{"compound": "SiGe(110) covered by TiPt8", "method": "r2SCAN with HSE06 band edges", "remark": "this method failed its lab check", "φBn [eV]": 0.73, "φBp [eV]": 0.31}
{"compound": "Ge(110) covered by HfZn2", "method": "r²SCAN", "interface energy [J/m2]": 0.65}
{"compound": "substitutional Bi on the Si site at the C54-TiSi2(111)/Si(001) interface", "system": "0.56×10¹⁴ per cm²", "method": "r²SCAN", "remark": "an idealized interface; this method failed its lab check", "solute segregation energy ΔE_seg referenced to a bulk-like site in Si [eV]": -0.99, "segregation energy from bulk C54-TiSi2 [eV]": -1.76, "electron Schottky barrier height shift, doped minus undoped [eV]": -0.01}
{"compound": "ScRh on Ge(111)", "method": "r²SCAN", "interface energy [J/m2]": 0.49}